Calculated properties

DFT-LDA run on GaAl4Sb5 (R3m) finished: ΔEf = -0.19 eV per atom